Calculated properties

crystal & symmetry & system & method & remark & total magnetic moment per cell [μ_B] & highest spin moment of any atom [μ_B] \\
\hline
ScCo & Pm-3m & Al substituting for Co, 1 in 16 & DFT-r2SCAN & doubtful: the moment doesn't fit the electron count, so bands are partly filled on this k-mesh & 5.704 & 1.258 \\